Relaxed structures from a DFT study of these cases:
- C on O's site with added H near the interface of amorphous SiO2 on amorphous InGaZnO4
- C on O's site near the interface of amorphous SiO2 on amorphous InGaZnO4

They can include metastable forms and reference structures, such as a clean host or a free molecule. Learned potentials proposed many of the starting structures, and made any amorphous part.

A periodic cell (CGa20HIn20O149Si35Zn20, net moment 1 μB), relaxed in r2SCAN:
246
Lattice="11 0 0 0 11 0 0 0 26.3236" pbc="T T T"
Si 9.327 10.056 0.119
O 4.765 10.275 0.059
O 7.635 9.949 0.185
O 6.731 1.856 0.398
O 9.788 0.523 0.457
O 1.538 7.447 0.525
Zn 8.839 2.11 0.571
O 4.651 3.7 0.582
Zn 0.444 5.747 0.594
O 2.154 2.464 0.739
Ga 6.286 0.124 0.762
O 2.124 10.408 0.818
In 5.401 5.766 0.941
O 9.539 5.979 0.994
O 6.624 7.452 1.159
O 9.999 9.003 1.183
In 8.622 7.536 1.885
Ga 0.906 8.666 1.926
Zn 2.977 3.83 1.984
In 1.908 0.951 2.218
O 9.039 3.158 2.177
O 1.042 4.666 2.189
O 6.057 10.726 2.522
O 4.258 5.341 2.663
Zn 4.619 9.312 2.723
O 2.702 8.405 2.846
Ga 10.69 3.518 2.852
O 10.936 7.421 3.082
O 0.749 10.2 3.146
O 5.986 2.744 3.178
O 0.459 1.942 3.367
Zn 7.841 2.34 3.408
O 3.512 10.87 3.362
O 3.148 2.494 3.483
Zn 3.651 6.928 3.731
O 8.128 8.466 3.682
Ga 5.494 4.416 3.759
O 6.963 5.532 3.835
Zn 0.758 5.838 3.885
Zn 7.38 10.204 3.917
In 5.033 1.123 4.066
Ga 2.244 9.778 4.181
O 8.541 0.74 4.25
O 5.125 8.139 4.28
O 10.354 4.428 4.487
In 10.633 0.513 4.68
Zn 6.798 7.3 4.833
In 9.9 8.078 4.795
O 2.386 6.086 4.913
Ga 2.553 2.149 5.199
In 8.37 4.798 5.234
O 4.728 4.533 5.438
O 6.14 10.794 5.351
O 1.769 0.494 5.453
O 7.218 3.049 5.618
O 2.71 8.924 5.724
O 10.655 9.707 5.731
O 8.504 6.812 5.829
O 4.255 1.817 5.999
Zn 5 9.208 6.024
O 0.093 6.832 6.061
O 10.082 1.778 6.317
O 1.836 3.473 6.325
Zn 10.83 3.575 6.323
Ga 3.112 4.94 6.285
In 7.903 1.148 6.395
Ga 1.801 7.438 6.414
Ga 5.596 3.398 6.687
O 6.192 7.898 7.035
O 9.28 4.591 7.202
In 2.079 10.408 7.28
Ga 9.83 6.444 7.439
O 8.327 10.401 7.415
O 2.752 6.266 7.477
Zn 10.199 9.59 7.635
O 6.154 1.779 7.726
O 4.237 10.071 7.695
Ga 4.557 0.893 7.776
O 6.472 4.769 7.798
O 3.973 3.86 7.85
Ga 7.534 8.822 7.889
O 1.334 8.53 8.014
Zn 10.37 1.529 8.307
O 9.167 7.986 8.278
O 2.829 1.241 8.444
Ga 2.363 3.032 8.434
Zn 5.742 6.521 8.403
O 0.403 10.927 8.422
O 8.517 2.098 8.555
Ga 7.987 3.934 8.559
O 0.052 5.844 8.733
O 0.55 3.097 8.831
In 1.687 6.908 9.298
O 4.254 7.434 9.36
Ga 6.918 1.402 9.582
Zn 5.006 3.883 9.566
O 6.874 9.219 9.599
O 5.139 0.654 9.829
Ga 10.683 4.378 9.889
In 4.784 9.494 9.856
O 6.724 3.254 9.996
O 8.865 4.857 9.955
Zn 0.941 9.875 10.057
O 3.241 3.283 10.251
O 6.371 6.292 10.48
C 3.556 6.694 10.457
O 10.25 10.562 10.716
O 2.902 10.14 10.808
In 3.22 1.244 10.873
In 8.445 9.589 10.903
H 3.038 7.464 11.025
O 1.124 8.207 11.014
O 7.841 0.84 11.128
Zn 2.701 4.859 11.23
O 0.695 5.159 11.248
Ga 8.014 5.958 11.199
O 10.006 2.872 11.37
Ga 10.55 1.11 11.675
Ga 5.072 6.736 11.707
O 9.02 7.421 11.658
In 7.922 2.971 11.816
O 1.336 1.537 11.881
O 4.937 8.62 12.069
In 0.136 7.03 12.335
O 5.852 2.627 12.429
O 7.603 4.883 12.651
Zn 0.342 3.988 12.804
In 2.785 9.111 12.757
O 7.652 9.525 12.832
O 3.701 1.131 12.966
O 2.42 4.459 13.194
O 9.995 0.214 13.293
Zn 7.943 0.424 13.284
O 4.668 5.777 13.258
O 2.3 7.091 13.351
Si 5.167 1.614 13.528
Zn 8.552 7.976 13.599
Ga 5.856 9.344 13.58
O 6.018 0.231 13.678
O 10.405 5.589 13.653
O 10.452 8.534 13.666
O 1.39 10.336 13.844
O 8.317 2.257 13.899
Si 3.112 5.765 13.892
In 1.849 1.515 13.965
In 6.057 4.208 14.018
O 0 2.678 14.147
Si 10.802 10.039 14.103
O 6.646 7.834 14.437
O 4.111 9.356 14.507
O 5.085 2.551 14.817
Si 9.554 2.626 14.902
Si 9.835 5.543 15.163
O 8.695 6.723 15.345
O 9.184 4.106 15.466
O 3.317 5.696 15.493
O 6.413 5.361 15.609
Si 7.041 6.803 15.643
O 10.304 10.15 15.642
O 2.19 1.991 15.876
Si 4.077 9.758 16.101
O 9.686 1.637 16.172
O 0.06 5.788 16.168
O 5.382 10.674 16.311
Si 9.476 0.107 16.646
O 2.747 10.537 16.566
O 7.888 10.818 16.584
O 4.385 3.805 17.044
Si 3.569 5.176 17.018
Si 2.498 1.06 17.132
O 6.707 7.463 17.078
O 4.258 8.48 17.05
Si 6.502 0.265 17.296
O 6.326 1.87 17.406
O 2.09 4.996 17.677
Si 0.576 5.565 17.67
Si 4.97 2.607 17.93
O 4.465 6.164 17.949
Si 5.288 7.546 17.872
O 3.805 1.486 18.004
O 9.997 10.823 18.14
O 1.282 1.085 18.194
O 0.558 7.042 18.335
O 10.576 4.586 18.492
O 6.397 10.632 18.786
Si 10.955 0.776 19.032
O 10.063 2.103 19.296
O 5.718 8.137 19.324
O 5.358 3.174 19.403
O 2.597 8.131 19.659
Si 10.332 3.615 19.765
Si 1.145 7.418 19.776
Si 5.841 9.651 19.934
O 0.345 0.073 20.425
O 3.119 4.054 20.427
O 4.322 9.993 20.397
O 0.15 8.442 20.533
O 1.323 6.064 20.631
O 0.655 3.545 20.678
Si 4.7 3.896 20.67
O 9.108 4.15 20.704
O 5.257 5.405 20.884
Si 3.32 8.848 20.93
Si 1.774 4.596 21.109
Si 0.603 9.779 21.343
O 6.724 9.77 21.274
O 4.046 7.682 21.806
O 2.159 9.599 21.77
O 4.959 3.031 22.011
Si 5.014 6.423 22.115
Si 8.82 3.971 22.288
O 7.533 3.037 22.53
O 6.484 6.968 22.462
O 1.935 4.683 22.705
O 10.777 9.912 22.701
O 6.045 0.834 22.846
Si 6.72 10.362 22.803
O 8.906 8.052 22.857
Si 6.097 2.431 22.986
O 10.159 3.41 22.998
O 8.545 5.41 23.047
O 8.29 10.609 23.159
Si 7.866 6.891 23.251
O 4.379 5.555 23.358
Si 9.42 9.496 23.428
Si 2.926 5.038 23.917
O 6.04 9.367 23.854
O 5.769 2.866 24.514
Si 10.576 3.409 24.571
O 2.35 6.326 24.726
O 0.747 2.324 24.814
O 2.972 3.677 24.812
O 7.597 6.931 24.858
O 9.722 9.416 25.004
O 3 0.897 25.127
O 2.835 9.057 25.085
O 10.907 4.897 25.17
O 9.137 3.132 25.311
Si 2.251 2.339 25.442
In 8.702 5.233 25.626
Si 2.743 7.547 25.721
In 6.163 8.441 25.653
Si 3.163 10.449 25.901
Si 5.948 3.177 26.091
O 4.295 7.244 26.199
O 6.875 4.521 26.306

A periodic cell (CGa20HIn20O149Si35Zn20, net moment 1 μB), relaxed in r2SCAN:
246
Lattice="11 0 0 0 11 0 0 0 26.3236" pbc="T T T"
O 6.844 4.534 0.023
Si 9.269 10.095 0.121
O 7.577 9.99 0.196
O 4.663 10.308 0.222
O 9.723 0.567 0.446
O 6.67 1.894 0.444
O 1.522 7.499 0.533
O 4.588 3.766 0.565
Zn 0.432 5.816 0.58
Zn 8.789 2.158 0.651
O 2.064 2.558 0.702
Ga 6.25 0.16 0.796
O 1.955 10.444 0.782
In 5.405 5.81 0.946
O 9.54 6.046 1.054
O 6.687 7.455 1.178
O 9.953 9.055 1.189
Zn 2.962 3.942 1.923
Ga 0.845 8.797 1.9
In 8.649 7.582 2.047
In 1.778 1.062 2.149
O 9.014 3.235 2.221
O 1.036 4.803 2.215
O 6.079 10.859 2.585
O 4.285 5.451 2.674
Zn 4.564 9.446 2.651
O 2.568 8.526 2.849
Ga 10.637 3.706 2.889
O 10.823 7.578 3.144
O 0.656 10.363 3.132
O 6.018 2.989 3.155
O 3.444 10.987 3.188
O 3.126 2.58 3.328
O 0.44 2.13 3.395
Zn 7.843 2.56 3.574
Zn 3.574 7.037 3.64
In 4.948 1.331 3.815
Ga 5.575 4.64 3.814
O 8.095 8.646 3.807
O 7.081 5.732 3.937
Zn 0.734 6.01 3.891
O 5.074 8.226 4.135
Ga 2.195 9.962 4.139
Zn 7.255 10.369 4.157
O 8.479 0.881 4.366
O 10.269 4.668 4.492
In 10.62 0.668 4.668
O 2.358 6.277 4.924
Zn 6.76 7.463 4.86
In 9.896 8.305 4.906
Ga 2.529 2.347 5.063
O 1.847 0.653 5.347
O 5.703 10.936 5.371
O 4.839 4.845 5.478
In 8.345 5.055 5.514
O 7.276 3.216 5.625
O 4.344 2.175 5.743
O 2.692 9.104 5.686
O 10.847 9.889 5.783
Zn 4.797 9.136 5.915
O 1.842 3.713 6.063
O 8.572 7.086 6.084
Zn 10.907 3.804 6.238
O 0.137 7.086 6.176
O 10.198 1.981 6.3
Ga 3.152 5.078 6.267
Ga 1.857 7.617 6.412
In 8.058 1.413 6.497
Ga 5.576 3.579 6.753
O 6.148 7.925 6.872
O 8.291 10.35 6.856
Ga 4.736 0.805 7.016
In 2.038 10.619 7.245
O 9.508 4.813 7.35
O 2.923 6.505 7.42
Ga 9.967 6.72 7.598
Zn 10.108 9.94 7.612
O 4.278 10.096 7.602
O 6.167 1.744 7.704
O 6.697 4.89 7.653
Ga 7.514 8.895 7.667
O 3.978 4.079 7.773
O 3.067 1.309 8.009
O 1.541 8.751 8.17
Zn 10.531 1.84 8.31
Zn 5.781 6.529 8.271
O 0.376 0.138 8.446
O 8.594 2.191 8.484
Ga 2.662 3.014 8.491
O 9.19 8.286 8.453
Ga 8.024 3.986 8.617
O 0.802 3.313 8.771
O 0.289 6.272 8.903
In 2.226 7.109 9.313
O 6.91 9.572 9.298
O 4.374 7.491 9.476
Ga 6.772 1.36 9.568
In 4.791 9.627 9.644
Ga 10.895 4.665 9.68
O 6.728 3.258 9.963
O 9.041 4.781 9.986
Zn 1.018 9.707 9.952
O 5.16 0.622 10.137
O 6.811 6.751 10.191
O 3.287 3.016 10.297
In 8.556 9.21 10.586
O 2.858 10.076 10.696
O 10.375 10.275 10.759
Zn 5.111 3.812 10.873
O 7.913 0.826 10.98
In 3.304 1.044 11.004
Ga 5.212 6.99 11.108
O 1.532 7.965 11.146
Ga 8.127 5.921 11.156
O 0.689 4.952 11.336
O 10.011 2.619 11.387
Ga 10.617 0.892 11.645
Zn 2.137 3.684 11.649
H 3.328 5.59 11.551
O 9.253 7.294 11.618
In 7.971 2.846 11.719
C 4.385 5.399 11.811
O 1.378 1.601 11.912
O 4.882 8.641 11.97
O 5.815 2.544 12.381
In 0.292 6.856 12.397
O 7.557 4.784 12.495
O 7.622 9.352 12.483
In 2.798 8.893 12.719
Zn 10.771 3.825 12.753
Zn 7.967 0.259 12.953
O 3.706 1.107 13.108
O 9.98 0.084 13.256
O 4.471 5.318 13.276
O 2.227 6.767 13.482
Zn 8.636 8.007 13.488
Ga 5.883 9.253 13.453
O 6.087 0.121 13.579
Si 5.228 1.51 13.553
O 2.213 4.032 13.558
O 10.259 5.49 13.655
O 10.53 8.429 13.675
O 8.229 2.147 13.838
O 1.425 10.288 13.755
In 1.833 1.627 14.047
Si 2.961 5.413 14.027
In 6.225 4.093 14.067
Si 10.859 9.96 14.077
O 10.873 2.57 14.213
O 6.833 7.918 14.431
O 4.145 9.21 14.455
O 5.303 2.43 14.852
Si 9.409 2.497 14.916
Si 9.773 5.415 15.2
O 9.01 4.005 15.432
O 6.341 5.455 15.5
O 8.733 6.648 15.469
O 3.331 5.513 15.581
Si 7.091 6.834 15.639
O 10.35 10.112 15.616
O 2.184 1.944 15.981
Si 4.087 9.644 16.044
O 0.071 5.517 16.141
O 9.527 1.542 16.204
O 5.378 10.584 16.264
O 2.759 10.444 16.493
O 7.875 10.623 16.598
Si 9.447 10.985 16.636
O 4.244 8.385 17.031
O 4.418 3.673 17.123
Si 3.583 5.035 17.106
O 6.697 7.438 17.082
Si 2.513 0.926 17.16
Si 6.495 0.126 17.284
O 6.344 1.733 17.453
Si 0.57 5.421 17.668
O 2.095 4.883 17.755
Si 5.274 7.465 17.873
O 3.826 1.326 18.038
Si 4.986 2.454 17.997
O 4.485 6.064 17.98
O 9.986 10.716 18.127
O 1.308 0.892 18.231
O 0.5 6.933 18.259
O 10.563 4.473 18.511
O 6.359 10.5 18.773
Si 10.945 0.653 19.032
O 10.087 2.001 19.284
O 5.677 8.038 19.342
O 5.334 3.021 19.48
O 2.517 8.056 19.589
Si 1.067 7.338 19.707
Si 10.326 3.504 19.785
Si 5.779 9.561 19.937
O 4.245 9.903 20.349
O 0.281 10.974 20.447
O 3.103 4.031 20.451
O 0.074 8.353 20.483
O 1.246 5.987 20.564
O 0.639 3.465 20.719
Si 4.676 3.813 20.708
O 9.075 4.024 20.692
O 5.291 5.304 20.903
Si 3.25 8.747 20.868
Si 1.737 4.559 21.109
Si 0.542 9.663 21.334
O 6.622 9.728 21.298
O 3.984 7.574 21.724
O 2.1 9.467 21.743
O 4.881 2.974 22.072
Si 4.992 6.366 22.088
Si 8.761 3.926 22.277
O 7.474 2.995 22.537
O 6.426 6.981 22.455
O 1.89 4.74 22.7
O 10.749 9.805 22.71
Si 6.67 10.335 22.819
O 5.996 0.802 22.9
O 8.852 8.018 22.87
Si 6.047 2.4 23.027
O 10.091 3.401 23.026
O 8.478 5.388 22.961
O 8.254 10.579 23.112
Si 7.814 6.847 23.231
O 4.358 5.533 23.352
Si 9.368 9.461 23.427
Si 2.899 5.053 23.91
O 6.009 9.362 23.907
O 5.739 2.867 24.548
Si 10.518 3.431 24.593
O 0.695 2.34 24.791
O 2.938 3.675 24.771
O 2.362 6.335 24.759
O 7.553 6.874 24.843
O 9.639 9.429 25.011
O 2.831 9.084 25.106
O 2.964 0.92 25.163
O 10.863 4.926 25.181
Si 2.196 2.366 25.417
O 9.097 3.168 25.37
In 8.681 5.265 25.719
Si 2.739 7.575 25.742
In 6.204 8.427 25.684
Si 3.092 10.473 25.946
Si 5.9 3.206 26.119
O 4.295 7.292 26.233

A periodic cell (CGa20HIn20O149Si35Zn20, net moment 1 μB), relaxed in r2SCAN:
246
Lattice="11 0 0 0 11 0 0 0 26.3236" pbc="T T T"
O 4.76 10.301 0.038
Si 9.315 10.083 0.105
O 7.624 9.977 0.176
O 9.771 0.557 0.418
O 6.727 1.894 0.411
O 1.545 7.487 0.509
Zn 8.841 2.149 0.601
O 4.646 3.753 0.566
Zn 0.451 5.792 0.573
Ga 6.278 0.16 0.73
O 2.167 2.518 0.721
O 2.108 10.446 0.799
In 5.408 5.801 0.923
O 9.546 6.032 0.981
O 6.652 7.469 1.145
O 9.995 9.048 1.18
In 8.639 7.572 1.908
Ga 0.91 8.727 1.898
Zn 2.988 3.893 1.975
In 1.885 1.017 2.186
O 9.025 3.241 2.173
O 1.046 4.737 2.179
O 6.045 10.784 2.489
O 4.295 5.412 2.663
Zn 4.606 9.384 2.708
Ga 10.671 3.621 2.849
O 2.695 8.469 2.828
O 5.987 2.849 3.148
O 10.933 7.483 3.071
O 0.722 10.259 3.123
O 0.428 2.023 3.309
O 3.5 10.942 3.315
O 3.122 2.55 3.436
Zn 7.842 2.487 3.461
Zn 3.649 6.997 3.73
O 8.147 8.552 3.678
Ga 5.542 4.515 3.778
O 7.001 5.638 3.904
Zn 0.773 5.913 3.886
Zn 7.388 10.292 3.871
In 5.022 1.215 3.999
Ga 2.23 9.865 4.146
O 8.542 0.833 4.226
O 5.121 8.218 4.252
O 10.338 4.533 4.486
In 10.629 0.621 4.65
In 9.949 8.192 4.783
O 2.394 6.13 4.892
Zn 6.82 7.411 4.876
Ga 2.542 2.224 5.166
O 6.139 10.891 5.274
O 1.738 0.572 5.382
O 4.749 4.585 5.435
In 8.375 4.935 5.368
O 7.258 3.151 5.564
O 2.644 9.03 5.696
O 8.59 6.955 5.848
O 10.588 9.847 5.755
O 4.246 1.899 5.902
Zn 5.012 9.311 5.965
O 0.183 7.009 6.08
In 7.911 1.254 6.349
O 10.098 1.87 6.307
O 1.845 3.574 6.265
Zn 10.851 3.667 6.311
Ga 3.138 4.997 6.258
Ga 1.882 7.543 6.484
Ga 5.602 3.513 6.734
O 6.219 7.956 6.929
In 1.978 10.491 7.247
O 9.422 4.763 7.267
O 3.048 6.434 7.372
O 8.177 10.514 7.436
Ga 9.959 6.63 7.467
Ga 4.488 0.963 7.638
O 6.115 1.826 7.602
O 6.58 4.92 7.634
Zn 10.037 9.826 7.627
O 4.238 10.141 7.574
O 3.989 3.906 7.889
Ga 7.508 8.854 7.88
O 2.733 1.272 8.168
O 1.568 8.613 8.177
Zn 10.348 1.667 8.336
Zn 5.68 6.595 8.336
O 9.199 8.135 8.269
Ga 2.389 3.042 8.436
O 8.469 2.235 8.45
O 0.307 10.996 8.461
Ga 7.936 4.042 8.592
O 0.294 6.169 8.739
O 0.557 3.246 8.774
In 2.243 6.916 9.344
Ga 6.798 1.483 9.384
O 4.394 7.601 9.464
Ga 10.759 4.692 9.641
O 6.859 9.158 9.59
O 5.022 0.709 9.688
In 4.764 9.59 9.728
O 6.571 3.317 9.914
Zn 4.785 4.146 9.898
O 8.933 4.879 9.916
Zn 0.934 9.652 9.992
O 3.106 3.006 10.251
O 6.433 6.237 10.412
C 3.39 5.543 10.569
O 7.649 0.716 10.826
O 2.87 10.12 10.758
In 8.387 9.68 10.887
O 10.343 10.394 10.872
In 3.258 1.104 11.014
O 1.385 8.033 11.107
Ga 8.01 5.866 11.229
Ga 4.894 6.708 11.306
O 9.744 2.523 11.442
O 0.419 4.939 11.358
H 2.865 5.599 11.526
Zn 1.96 3.781 11.591
O 9.049 7.309 11.682
In 7.698 2.648 11.775
Ga 10.614 0.951 11.854
O 1.319 1.734 11.963
O 4.811 8.487 12.035
O 5.694 2.507 12.369
In 0.18 6.91 12.37
O 7.685 4.623 12.579
Zn 10.313 3.915 12.668
In 2.728 8.9 12.715
O 7.622 9.506 12.819
O 3.605 1.12 13.117
O 4.637 5.695 13.144
O 9.969 0.096 13.427
O 2.228 6.825 13.389
O 2.476 4.123 13.459
Zn 8.566 7.929 13.548
Ga 5.795 9.194 13.514
Si 5.123 1.537 13.575
O 5.949 0.133 13.658
Zn 7.937 0.225 13.737
O 10.217 5.563 13.7
O 10.453 8.417 13.718
O 1.41 10.197 13.725
In 6.021 4.217 13.933
Si 3.155 5.571 13.895
O 8.216 2.12 14.036
In 1.9 2.046 14.065
O 10.846 2.72 14.143
Si 10.881 9.918 14.144
O 6.717 7.763 14.386
O 4.112 9.198 14.502
O 5.153 2.53 14.822
Si 9.467 2.566 15.001
Si 9.77 5.483 15.251
O 3.413 5.592 15.496
O 8.691 6.684 15.514
O 9.094 4.048 15.563
O 6.405 5.321 15.561
Si 7.036 6.76 15.643
O 10.428 10.066 15.713
O 2.089 2.055 16.042
Si 4.071 9.693 16.065
O 9.735 1.567 16.239
O 0.081 5.673 16.155
O 5.41 10.576 16.272
O 2.767 10.55 16.459
O 7.927 10.76 16.46
Si 9.531 0.018 16.658
Si 3.607 5.096 17.027
O 6.631 7.463 17.036
O 4.427 3.729 17.093
O 4.189 8.473 17.108
Si 6.539 0.169 17.24
Si 2.489 1.001 17.166
O 6.343 1.768 17.404
O 2.118 4.93 17.67
Si 0.609 5.506 17.659
Si 5.243 7.517 17.873
O 3.819 1.398 18.021
Si 4.996 2.509 17.955
O 4.464 6.114 17.96
O 9.938 10.758 18.19
O 1.304 0.883 18.259
O 0.592 7 18.293
O 10.603 4.554 18.506
O 6.489 10.514 18.722
Si 10.934 0.697 19.065
O 10.102 2.067 19.284
O 5.719 8.075 19.33
O 5.389 3.068 19.434
O 2.62 8.124 19.611
Si 1.183 7.385 19.731
Si 10.353 3.576 19.768
Si 5.879 9.6 19.9
O 4.36 9.979 20.344
O 3.132 3.967 20.421
O 0.259 0.027 20.49
O 0.188 8.388 20.519
O 1.389 6.025 20.568
O 0.662 3.519 20.701
Si 4.714 3.832 20.67
O 9.117 4.106 20.697
O 5.249 5.354 20.863
Si 3.349 8.84 20.876
Si 1.801 4.564 21.089
O 6.747 9.761 21.247
Si 0.62 9.72 21.351
O 2.196 9.597 21.72
O 4.061 7.667 21.758
O 4.965 3.003 22.035
Si 5.023 6.405 22.071
Si 8.828 3.955 22.282
O 6.498 6.951 22.399
O 7.545 3.02 22.535
O 1.957 4.708 22.684
O 10.846 9.799 22.745
O 8.911 8.026 22.848
Si 6.766 10.351 22.775
O 6.082 0.816 22.867
Si 6.114 2.415 23
O 10.164 3.411 23.006
O 8.543 5.397 23.032
O 8.346 10.595 23.097
Si 7.857 6.874 23.223
O 4.399 5.57 23.343
Si 9.442 9.461 23.42
O 6.1 9.347 23.829
Si 2.944 5.061 23.897
O 5.781 2.87 24.522
Si 10.577 3.433 24.578
O 2.371 6.347 24.718
O 0.752 2.351 24.816
O 2.986 3.7 24.789
O 7.569 6.917 24.828
O 9.691 9.403 25.005
O 3.003 0.928 25.117
O 2.835 9.087 25.069
O 10.91 4.928 25.163
O 9.144 3.163 25.329
Si 2.26 2.373 25.427
In 8.706 5.261 25.626
In 6.186 8.455 25.641
Si 2.753 7.577 25.706
Si 3.157 10.479 25.887
Si 5.95 3.209 26.094
O 4.305 7.285 26.193
O 6.881 4.547 26.312

A periodic cell (CGa20HIn20O149Si35Zn20, charge +4, net moment 1 μB), relaxed in r2SCAN:
246
Lattice="11 0 0 0 11 0 0 0 26.3236" pbc="T T T"
O 6.931 4.544 0.013
Si 9.354 10.114 0.067
O 7.663 10.022 0.227
O 4.661 10.285 0.223
O 9.878 0.563 0.408
O 6.748 1.919 0.447
Zn 8.892 2.115 0.381
Zn 0.536 5.809 0.38
O 1.609 7.491 0.519
O 2.075 2.521 0.625
O 4.667 3.79 0.551
Ga 6.263 0.174 0.677
O 2.011 10.394 0.773
In 5.476 5.821 0.912
O 9.656 6.021 0.931
O 6.742 7.468 1.138
O 10.076 9.079 1.115
Zn 2.996 3.919 1.779
In 8.762 7.59 1.807
Ga 0.906 8.836 1.784
O 9.137 3.28 1.92
In 1.787 1.06 2.075
O 1.091 4.806 2.088
Zn 4.461 9.533 2.462
O 5.98 10.909 2.466
O 4.231 5.509 2.61
Ga 10.682 3.729 2.724
O 2.611 8.564 2.829
Zn 7.795 2.629 3.033
O 10.889 7.623 3.104
O 0.633 10.406 3.071
O 5.965 2.978 3.162
O 3.416 0.008 3.317
O 3.154 2.609 3.254
O 0.528 2.224 3.393
O 8.159 8.707 3.482
Zn 3.595 7.081 3.601
Ga 5.434 4.622 3.738
O 6.946 5.676 3.688
Zn 0.758 6.009 3.651
Zn 7.458 10.468 3.661
In 4.946 1.326 3.865
O 8.494 1.087 4.006
O 5.05 8.364 4.141
Ga 2.128 9.952 4.103
Zn 6.785 7.529 4.348
O 10.241 4.677 4.354
In 10.525 0.732 4.507
O 2.312 6.212 4.847
In 9.834 8.279 4.797
Ga 2.329 2.353 4.888
O 6.252 0.128 5.198
In 8.315 5.114 5.226
O 1.597 0.696 5.312
O 4.7 4.821 5.451
O 7.209 3.373 5.621
O 4.114 2.129 5.724
O 8.28 7.128 5.703
O 1.935 9.115 5.688
Zn 5.231 9.511 5.738
O 9.96 10.098 5.7
O 1.66 3.678 6.022
In 7.828 1.387 6.124
Zn 10.698 3.766 6.121
O 9.951 1.973 6.237
Ga 3.002 4.956 6.232
O 0.014 7.106 6.201
Ga 1.808 7.421 6.23
Ga 5.593 3.605 6.578
O 3.958 10.346 6.979
In 1.668 10.661 7.14
O 5.875 8.26 7.163
Ga 4.343 1.119 7.318
O 9.241 4.901 7.269
O 3.017 6.532 7.345
O 5.944 1.997 7.571
Ga 9.886 6.67 7.591
Zn 9.723 10.035 7.609
Zn 5.082 6.597 7.747
O 7.726 10.635 7.73
O 6.241 4.964 7.825
O 3.677 3.98 7.854
Ga 7.358 8.777 8.041
O 2.687 1.292 8.194
O 9.113 8.246 8.176
Zn 10.227 1.82 8.263
O 0.077 0.085 8.414
O 8.328 2.277 8.418
Ga 2.267 3.01 8.624
Ga 7.816 4.102 8.611
O 1.94 8.935 8.554
O 0.463 3.308 8.839
O 0.207 6.29 8.897
Ga 6.965 0.887 8.961
In 3.972 9.595 8.97
O 5.115 0.358 9.329
Zn 4.889 3.895 9.421
In 2.153 6.983 9.511
O 4.412 7.564 9.509
Ga 10.723 4.753 9.766
O 7.065 8.637 9.908
O 6.603 3.594 10.05
O 8.87 4.936 9.977
Zn 1.025 9.773 10.133
O 3.226 3.105 10.324
O 7.711 0.458 10.594
O 2.906 10.327 10.75
Ga 5.664 7.948 10.793
In 3.832 1.161 10.948
O 10.435 10.301 10.999
In 8.525 9.539 11.15
O 1.621 8.079 11.376
In 7.562 2.38 11.473
O 9.648 2.374 11.525
O 0.467 4.845 11.456
Ga 8.111 5.575 11.578
O 6.001 6.186 11.623
Zn 1.874 3.513 11.731
O 8.856 7.182 11.842
Ga 10.638 0.889 11.943
O 1.339 1.619 12.026
O 5.589 1.825 12.037
H 4.007 6.471 11.954
O 4.952 8.809 12.194
C 4.911 5.941 12.271
In 0.523 6.782 12.625
Zn 10.195 3.78 12.749
O 7.847 4.177 12.716
In 2.93 9.405 12.759
O 7.764 9.448 13.077
O 3.654 0.703 13.173
O 4.801 5.162 13.235
O 2.402 6.35 13.422
O 9.986 0.046 13.54
Si 5.151 1.284 13.536
O 2.606 3.684 13.54
O 10.231 5.495 13.741
Zn 8.678 7.81 13.72
O 10.6 8.362 13.737
Ga 5.9 9.163 13.784
O 1.423 10.32 13.919
O 6.085 0.038 13.968
In 1.889 1.631 14.134
Si 3.138 5.103 14.072
Zn 8.04 0.1 14.176
O 10.909 2.652 14.226
Si 10.903 9.869 14.255
O 8.268 2.025 14.452
O 6.705 7.617 14.482
O 5.224 2.489 14.563
In 6.882 3.628 14.633
O 4.13 9.123 14.621
Si 9.657 2.477 15.222
Si 9.88 5.443 15.326
O 3.568 5.345 15.574
O 8.758 6.62 15.554
O 9.177 4 15.675
O 6.476 5.228 15.689
Si 7.093 6.68 15.761
O 10.415 9.929 15.807
O 2.238 1.865 16.076
O 0.229 5.627 16.146
Si 4.098 9.522 16.222
O 9.969 1.461 16.415
O 5.474 10.356 16.436
O 8.003 10.748 16.492
O 2.806 10.372 16.638
Si 9.616 10.918 16.81
O 4.492 3.534 17.14
Si 3.715 4.929 17.146
O 6.717 7.375 17.146
O 4.224 8.23 17.158
Si 6.598 0.049 17.343
Si 2.541 0.859 17.281
O 6.356 1.651 17.437
O 2.203 4.867 17.726
Si 0.706 5.472 17.693
Si 5.317 7.372 17.989
Si 5.025 2.362 18.092
O 4.621 5.921 18.051
O 3.86 1.247 18.159
O 1.308 0.811 18.31
O 0.656 6.976 18.281
O 9.97 10.654 18.337
O 10.65 4.504 18.443
O 6.637 10.42 18.82
Si 10.962 0.666 19.167
O 10.12 2.039 19.287
O 5.782 7.988 19.412
O 5.429 2.985 19.526
O 2.666 8.094 19.615
Si 10.387 3.559 19.739
Si 1.21 7.393 19.736
Si 5.948 9.519 19.979
O 4.421 9.927 20.34
O 3.18 4.036 20.408
O 0.23 8.432 20.491
O 0.306 0.07 20.608
O 9.126 4.121 20.606
O 1.365 6.031 20.578
O 0.71 3.513 20.651
Si 4.742 3.822 20.722
O 5.353 5.315 20.919
Si 3.39 8.808 20.886
Si 1.822 4.575 21.08
O 6.774 9.683 21.34
Si 0.679 9.716 21.392
O 2.255 9.577 21.736
O 4.077 7.621 21.768
O 4.908 2.995 22.098
Si 5.06 6.384 22.1
Si 8.82 3.969 22.187
O 7.518 3.066 22.456
O 6.494 6.995 22.477
O 1.973 4.706 22.68
O 6.123 0.835 22.84
O 8.929 8.042 22.81
O 10.915 9.752 22.794
Si 6.811 10.377 22.816
O 10.172 3.402 22.87
Si 6.126 2.428 22.985
O 8.575 5.405 22.955
O 8.399 10.621 23.094
Si 7.908 6.869 23.193
O 4.426 5.55 23.37
Si 9.473 9.46 23.395
Si 2.976 5.015 23.889
O 6.122 9.468 23.95
Si 10.585 3.409 24.429
O 5.84 2.86 24.53
O 0.741 2.306 24.68
O 3.015 3.628 24.745
O 2.414 6.259 24.798
O 7.669 6.896 24.817
O 9.66 9.384 24.992
O 2.981 0.871 25.115
O 10.925 4.882 25.069
O 2.863 9.048 25.054
O 9.127 3.152 25.157
Si 2.226 2.326 25.329
In 8.758 5.226 25.595
In 6.307 8.4 25.621
Si 2.815 7.545 25.705
Si 3.113 10.434 25.881
Si 5.978 3.229 26.083
O 4.373 7.303 26.202
